monoclinic ordered GaTe0.375Se0.625 in Cm, two-dimensional (2D) nanosheet, N = 2 layers by r²SCAN+rVV10 (remark: doubtful) => electron affinity (EA) 4.2 eV
rhombohedral ordered In0.2Al0.8P0.6Sb0.4 in R3m by PBE0 => calculated widest DOS gap near the Fermi level EF 1.891 eV, calculated electronic gap between occupied and empty levels 1.891 eV
Sc3MnAl3Si2 in P31m, Ge substituting for Si, 1 in 6 by PBEsol (remark: not the ground state) => substitution energy -0.1 eV
monoclinic ordered Sc0.4In0.2Ga0.4N in C2/m, (100) surface, 10.4 Å thick by LDA => electron affinity (EA) 4.7 eV
Co2Ga2Sn in P-3m1 by MACE-MPA-0 (machine-learned potential) => bulk elastic modulus 115 GPa
rhombohedral CoRh2SeS3 in R-3m by HSE06 => average DOS within approximately ±0.4 eV of the Fermi level 0.474 states/eV per atom
orthorhombic Pd14CuBi in Amm2, point defect V(Pd)⁰ (site 5 of 7), 32-atom cell, μi = μi(pure element) by r2SCAN => defect formation enthalpy ΔHf 1.3 eV
cubic ordered CoSi0.5Ge1.5 in Pn-3m by SOGGA11 => enthalpy of formation -0.3 eV/atom
trigonal Sb3Te2S in P-3m1, point defect Bi(Sb) (site 2 of 3), substituted fraction x = 1/18 by HISS (remark: doubtful: the k-points may have missed a band edge, or a crossing of bands) => calculated electronic gap between occupied and empty levels 0.152 eV
monoclinic Na2AcYS4 in P2/m, point defect As(S) (next to 2 Ac, 3 Na and 1 Y), substituted fraction x = 1/16 by DD-r²SCANH (remark: doubtful) => calculated widest DOS gap near the Fermi level EF 1.559 eV
tetragonal ordered NaBr0.5Cl0.5 in P4/mmm by PBEsol => εs 7
tetragonal ScPd5S in P4/mmm, point defect V(S)⁰, 28 atoms/cell by HSE06 => average DOS within approximately ±0.4 eV of the Fermi level 0.268 states/eV per atom